{"formula": "monoclinic Zn2CdBeS4", "sg": "#8", "case": "point defect P_S (site 1 of 8), 1 of 16 replaced", "xc": "MACE-MPA-0 (machine-learned potential)", "substitution energy [eV]": 1.45}
{"formula": "Zr3N4", "sg": "R-3m", "case": "C substituting for N (3-fold site), 1 in 28", "xc": "r²SCAN+D3(BJ)-ATM", "substitution energy [eV]": 3.29}
{"formula": "Cd2SnSi2O8", "sg": "C2/m", "case": "F substituting for O (site 2 of 4), 1 in 16", "xc": "DFT-PBEsol", "substitution energy [eV]": 1.03}
{"formula": "rock-salt scandium monosulphide", "case": "point defect As_Sc, 1 of 16 replaced", "xc": "r²SCAN+SOC", "remark": "doubtful: it includes the strain energy of another functional's geometry", "substitution energy [eV]": 6.61}
{"formula": "monoclinic strontium dialuminate", "sg": "#15", "case": "point defect Zr_Al (site 1 of 2), 1 of 8 replaced", "xc": "r²SCAN+rVV10", "substitution energy [eV]": 1.44}
{"formula": "Cu3Au-type Pt3Ti", "case": "point defect Pb_Ti, 1 of 8 replaced", "xc": "r²SCAN+rVV10", "substitution energy [eV]": 3.14}
{"formula": "monoclinic Hf8C4N3", "sg": "#12", "case": "point defect Ti_Hf (next to 4 C and 1 N), 1 of 16 replaced", "xc": "BEEF-vdW", "remark": "doubtful: it includes the strain energy of another functional's geometry", "substitution energy [eV]": 0.27}
{"formula": "tetragonal Hg2CdMgSe4", "sg": "#121", "case": "point defect Ag_Cd, 1 of 4 replaced", "xc": "PET-MAD-S 1.6 (machine-learned potential)", "substitution energy [eV]": 1.65}
{"formula": "Heusler AlRu2Nb", "case": "point defect Co_Ru, 1 of 16 replaced", "xc": "hybrid DFT (HSE06)", "substitution energy [eV]": 2.09}
{"formula": "hexagonal Nb3Ta2CN4", "sg": "#187", "case": "vanadium substitutional on niobium (site 2 of 2), 1 of 12 replaced", "xc": "DFT (r2SCAN)", "substitution energy [eV]": 0.45}
{"formula": "orthorhombic ZnMg2S2Se", "sg": "#36", "case": "point defect Bi_Zn, 1 of 8 replaced", "xc": "DFT-PBEsol", "substitution energy [eV]": 2.79}
{"formula": "ZnNi2Se4", "sg": "I41/amd", "case": "Al substituting for Zn, 1 in 4", "xc": "hybrid DFT (HSE06)", "remark": "doubtful: it includes the strain energy of another functional's geometry", "substitution energy [eV]": -0.42}
{"formula": "Ga4AlN3P2", "sg": "C2", "case": "Si substituting for Ga (4-fold site), 1 in 12", "xc": "DFT (r2SCAN)", "substitution energy [eV]": 0.79}
{"formula": "SrCu3O4", "sg": "Pm-3n", "case": "In substituting for Cu, 1 in 12", "xc": "vdW-DF-cx", "remark": "doubtful: it includes the strain energy of another functional's geometry", "substitution energy [eV]": -1.31}
{"formula": "Ca2Mg3Ir", "sg": "P63/mmc", "case": "Na substituting for Ca, 1 in 12", "xc": "r²SCAN+D3(BJ)-ATM+SOC", "remark": "doubtful: it includes the strain energy of another functional's geometry", "substitution energy [eV]": 0.71}
{"formula": "tetragonal ZnMgSi2P4", "sg": "#82", "case": "point defect Be_Mg, 1 of 5 replaced", "xc": "PET-OMat-S+D3(BJ) (machine-learned potential)", "substitution energy [eV]": 0.28}
{"formula": "tetragonal Ru2Sc3Mg", "sg": "#123", "case": "point defect Ni_Ru, 1 of 8 replaced", "xc": "hybrid DFT (HSE06)", "remark": "doubtful: it includes the strain energy of another functional's geometry", "substitution energy [eV]": 0.50}
{"formula": "trigonal MoSSe", "sg": "#156", "case": "point defect I_Se (site 3 of 3), 1 of 12 replaced", "xc": "r²SCAN+D3(BJ)", "substitution energy [eV]": 1.82}
{"formula": "α-GeTe", "sg": "R3m", "case": "Mg substituting for Ge, 1 in 16", "xc": "DFT-PBEsol", "substitution energy [eV]": -1.32}
{"formula": "tetragonal In2Zr9Sc", "sg": "#123", "case": "point defect Pb_In, 1 of 4 replaced", "xc": "hybrid DFT (HSE06)", "substitution energy [eV]": 0.16}
{"formula": "hexagonal Sn3In7", "sg": "#186", "case": "point defect Mg_In (6-fold site), 1 of 28 replaced", "xc": "vdW-DF2", "substitution energy [eV]": -0.01}
{"formula": "orthorhombic SnGeO4", "sg": "#47", "case": "point defect Sb_Sn (site 2 of 2), 1 of 6 replaced", "xc": "DFT (LDA)", "remark": "doubtful: it includes the strain energy of another functional's geometry", "substitution energy [eV]": 2.33}
{"formula": "rhombohedral Al4ZnMgO8", "sg": "#160", "case": "point defect N_O (next to 2 Al, 1 Mg and 1 Zn), 1 of 16 replaced", "xc": "DFT (r2SCAN)", "substitution energy [eV]": 5.56}
{"formula": "orthorhombic AgScBaS2Se", "sg": "#63", "case": "point defect Co_Ag, 1 of 6 replaced", "xc": "DFT (r2SCAN)", "remark": "doubtful: the run may have ended in a false, metastable or unconverged electronic or spin state", "substitution energy [eV]": 0.03}